α-quartz SiO2 (P3221, #154), Al(Si)-Cu(i) pair, charge 0, atom: Al with 4 O at 1.70 to 1.78 Å, part of the defect by r2SCAN → ground-state Bader charge of Al 2.51 e
bare Pt(111), Al atom (bonded to 9 Pt of the surface) of the adsorbed product of the step AlMe2* → AlMe* + Me* (earlier: AlMe3 monomer dissociates at its bond to Me), coverage 0.94 per nm² by r²SCAN on r²SCAN+rVV10 geometries (remark: one Me had left the Al atom beforehand, which the equation doesn't show; the program warned about the relaxation's electronic state; the product may have lower forms) → Bader charge on Al in the ground state 2.15 e, Bader atomic charge q(Al) in the core-hole final state, hole charge counted 1.22 e, core-hole-induced increase in the adsorbate's Bader electron count (overestimates CT) 1.93
bare non-crystalline Al2O3, surface Al atom (bonded to 5 O; 2.4 Å below the adsorbate-free surface's top heavy atom) beside reacted acetylacetone (enol) (split into C5H7O2 (on Al) and H (on O)), adsorbed at an areal density of 0.90/nm² by r²SCAN on r²SCAN+rVV10 geometries (remark: one small patch, and a learned potential made the glass; other products may be lower) → Bader charge on Al in the ground state 2.50 e, Bader atomic charge q(Al) in the core-hole final state, hole charge counted 2.97 e
m-HfO2, Al(Hf)-Zr(Hf) pair, charge -1, atom: Al with 6 O at 1.85 to 2.11 Å, part of the defect by r2SCAN → ground-state Bader charge of Al 2.52 e